Simulation summary

HSEsol gives In on Hf's site next to interstitial H in monoclinic HfO2 (space group P21/c) (in its lowest form at each charge) (remark: not checked against measurements) a (0/+) level relative to the valence band maximum of 0.36 eV, a d(ET − EV)/dp, +1/0 level of 0 meV/GPa and a d[EC − ε(+1/0)]/dP of 11 meV/GPa.
ωB97X-D3(BJ) gives the gas-phase abstraction RhH(PF3)4 + OH → Rh(PF3)4 + H2O a 298 K reaction entropy at 1 bar of 24.2 J/(mol K) and a zero-point energy correction to the reaction enthalpy of 10.8 kJ mol⁻¹.
PBE0-D3(BJ)/SMD//B3LYP-D4 gives the aqueous reaction SiF3-NHSiH3 + HF2⁻ (Si–N scission, SiN_x cluster model) (1 M etchant, 4 more waters treated explicitly, associative channel, distinct from the lowest-lying path found) (remark: this method missed its lab check; ωB97M-V's Si-N barriers are far below those from measured etch rates) a Gibbs free energy barrier at 25 °C (largest rise from the reactants or any preceding minimum) of 36.6 kJ mol⁻¹.
RPBE//rev-vdW-DF2 gives cyclo[C(CH3)(SiCl3)CHCHCHCH]* → cyclo[C(CH3)(SiCl2)CHCHCHCH]* + Cl* over Si-terminated HfSi(210) in the b < c < a axis setting (remark: the reactant is unbound in this method, so this means little) an Ea from the adsorbed reactant of 1.09 eV.
PBEsol on r2SCAN geometries gives La on Cu's site in Cu (space group Fm-3m) (remark: not checked against measurements) an E_sol(La) vs. bulk La of 2.05 eV.
r2SCAN+rVV10 + transition-state theory with a kT/h prefactor gives a Si dangling bond (backed by two Si and one O) near the interface of HfSiO4 on Si(001) (0.7 Å into the Si from interface 1, the upper (001) face of Si against HfSiO4, total charge 0, reaction: Si-H + HF → Si-F + H2) (remark: one path at one site in one model; not checked against measurements) a log10 of the ZPE-corrected forward rate constant in s⁻¹ at 125 °C of 8.6, a log10 of the ZPE-corrected forward rate constant in s⁻¹ at 400 °C of 10.6, a decadic logarithm of the ZPVE-corrected rate constant of the reverse reaction in s⁻¹ at 125 °C of -5.3 and a decadic logarithm of the ZPVE-corrected rate constant of the reverse reaction in s⁻¹ at 400 °C of 2.4.
rev-vdW-DF2 gives a bilayer of ZrSSe (S-Zr-Se from the bottom) in AbC AcB stacking (sites lettered from the bottom, anions in capitals) (remark: not checked against measurements) a potential step ΔV (upper minus lower vacuum) of -4.7 mV, an interlayer C-mode frequency (rigid-layer approximation) of 14.4 cm^-1 and a wavenumber of the rigid-layer breathing mode of 34.3 cm^-1.
one-shot HSE06 on r2SCAN+rVV10 orbitals and geometries predicts that a vacuum-separated Hf0.5Zr0.5O2 (111) slab containing 2 cation planes and constructed from the nonpolar orthorhombic structure (space group Pbcn) (Miller indices referred to a 4.9 × 5.7 × 5.2 Å cell, alternating Hf and Zr planes, clean surface) (remark: not checked against measurements; it may have no barrier to the lower form; only metastable) has a surface energy σ (mean of both faces) of 1.27 J/m^2.
HSE06 on r2SCAN geometries predicts that Cu interstitial at the As-core 90° Shockley partial dislocation in aluminum arsenide (AlAs) (space group F-43m, no. 216) (Burgers vector 1/6⟨112⟩, line along ⟨110⟩, glide plane (111), core structure: glide set, with the double-period reconstruction, one defect per 16.1 Å of line) (remark: not checked against measurements) has a most stable charge state at the dislocation core with the Fermi level at mid-gap of -1 e and a ground-state charge of the defect in bulk material away from the dislocation, EF at the middle of the band gap of 1 e.
harmonic transition-state theory on optB88-vdW//rev-vdW-DF2 predicts that the surface reaction of adsorbed Al(C2H5)3Cl with adsorbed Cu, giving adsorbed Al(C2H5)2Cl and Cu(C2H5), on the mixed Al/Cu-terminated (101) face of θ-CuAl2 (remark: the same calculation in rev-vdW-DF2 missed its lab check on barriers; only an estimate, as no saddle converged) has a log10 of the forward rate coefficient in s⁻¹ per surface site at 200 °C, for unit coverages of the reactants of 8.2, a log10 of the forward rate coefficient in s⁻¹ per surface site at 300 °C, for unit coverages of the reactants of 8.8, a log10 of the forward rate coefficient in s⁻¹ per surface site at 400 °C, for unit coverages of the reactants of 9.2 and a common logarithm of the rate constant of the back reaction in s⁻¹ per site, at 300 °C and unit coverages of 4.7.
DFT (LDA) gives Sc/W co-substituted HfO2 (monoclinic, P21/c) with cation fractions of 6.25% and 3.12%, respectively (fully relaxed Hf29Sc2WO64 supercell, one special quasi-random structure) (remark: not checked against measurements) an energy above the polar orthorhombic phase (Pca2_1) of -49.0 meV per formula unit.
DFT (r2SCAN) gives a Ga atom (bonded to 4 O; 2.88 Å from the defect) at an O vacancy with one H 2.7 Å away (charge -1; as H on metal; the missing O was bonded to 1 In and 2 Zn; the metals nearest to the vacant site are Zn at 1.2 Å, Zn at 1.8 Å, In at 2.3 Å, Ga at 2.9 Å and Ga at 2.9 Å) in InGaZnO4 (amorphous) (remark: such values missed their lab check; a learned potential made the glass; metals trap two of the electrons, and in HSE06 such forms are almost never as stable as charge +1) a ⁷¹Ga NMR quadrupolar coupling parameter C_Q of 18.1 MHz and an asymmetry ηQ of the quadrupole coupling tensor of 0.26.